First-principles data

| Compound | Symmetry | Case | measured | Functional | Remark | Result |
|---|---|---|---|---|---|---|
| CrPTi | #189 | - | - | r²SCAN | doubtful: it includes the strain energy of another functional's geometry | formation energy -0.93 eV per atom |
| CN2NbTa2 | #38 | (010)-oriented surface, 18.5 Å film | - | PBE | - | surface energy 3.14 J/m² |
| zinc-blende Si0.5Ge0.5 | - | neutral interstitial hydrogen atom (H(i)), 32-atom cell, Si-rich | - | PBEsol | doubtful | formation energy 1.21 eV |
| hexagonal WO3 | P6/mmm | (11-20) surface, 5.0 Å film | - | PBE | - | surface energy 1.84 J/m² |
| ordered Sn0.5Si0.5O2 | #20 | (110)-oriented surface, 15.8 Å film | - | HSE06@PBE | - | calculated band gap 4.24 eV |
| CN2Ti3 | #71 | (001)-oriented surface, 4.5 Å film | - | PET-MAD-S 1.6 (machine-learned potential) | - | surface energy 3.27 J/m² |
| TiW2 | #69 | - | - | PBEsol | - | lattice constant a 3.138 Å; lattice constant b 4.489 Å; lattice constant c 13.34 Å; density 14.69 g/cm³; mean distance to the nearest neighbour 2.711 Å; shortest distance between two atoms 2.701 Å |
| Ba3P4 | #9 | yttrium atom occupying a barium lattice site (YBa) (site 2 of 2), 1 in 12 | - | r²SCAN | - | lattice constant a 6.054 Å; lattice constant b 18.20 Å; lattice constant c 8.075 Å; mean distance from the doped site to its 8 nearest neighbours 3.096 Å; change in volume per atom -2.968 % |
| ordered Mg0.25Zn0.75O | #38 | copper atom occupying a zinc lattice site (CuZn) (site 1 of 2), 1 in 12 | - | PBE | - | substitution energy 2.50 eV |
| wurtzite InSb | P63mc | (11-20) surface, 6.9 Å film | InSb (zincblende, F-43m): electron affinity = 4.59 eV (298 K) | revTPSS | - | electron affinity 4.20 eV |
| PSbSe6Sr2 | - | nanosheet | - | PET-MAD-S 1.6 (machine-learned potential) | doubtful: the cell and its end members may not have kept one structure | energy of mixing from SrSbSe3 and SrPSe3 as such sheets 8.878 meV/atom |
| CoNiSi2 | #26 | (010)-oriented surface, 11.5 Å film | - | PBE | - | work function 3.97 eV |
| ordered MoS1.5Se0.5 | #156 | phosphorus atom occupying a sulfur lattice site (PS) (site 1 of 3), 1 in 12 | - | LDA | doubtful: it includes the strain energy of another functional's geometry | substitution energy 1.67 eV |
| ClCs4F2I | #83 | - | - | SevenNet-l3i5 (machine-learned potential) | - | bulk modulus 13 GPa |
| Pd2Ni3 | C2/m | (100) surface, 3.7 Å film | - | r²SCAN | - | work function 4.73 eV |
| Cu5Ir | #12 | (100)-oriented surface, 18.8 Å film | - | r²SCAN | - | surface energy 1.72 J/m² |
| In2PtSr | #63 | (001)-oriented surface, 15.7 Å film | - | PBEsol | doubtful | density of states within about 0.2 eV of the Fermi level 0.532 states/eV per atom |
| GeSi10Sn | #8 | neutral native germanium interstitial (Ge(i)), 36-atom cell, from the pure elements | - | SCAN | doubtful: it includes the strain energy of another functional's geometry | formation energy 3.72 eV |
| Ge3N4 | #159 | neutral interstitial oxygen atom (O(i)), 28-atom cell | - | HSE06@PBE | - | calculated widest gap near the Fermi level 3.731 eV; calculated gap between filled and empty levels 3.731 eV |
| Fe2ScTa | #225 | - | - | r²SCAN | doubtful | density of states within about 0.2 eV of the Fermi level 0.167 states/eV per atom; mean Fermi velocity 3.227 10⁵ m/s |
| Ge2BiSbTe5 | Cm | - | - | PBE | - | formation energy -0.09 eV per atom |
| ordered Ge0.75Si0.25 | #160 | phosphorus atom occupying a silicon lattice site (PSi), 1 in 7 | - | GFN1-xTB (tight binding) | - | calculated widest gap near the Fermi level 0.209 eV; calculated gap between filled and empty levels 0.000 eV |
| Sc2Ge2Se5 | P-3m1 | sheet, 2 layers | - | r²SCAN | - | ionization potential 5.95 eV |
| CuO2Zn | - | (110)-oriented film, about 8 Å thick ({110} on the underlying tetragonal axes), with Pb for the outermost Cu | - | r²SCAN | - | electron affinity 4.42 eV |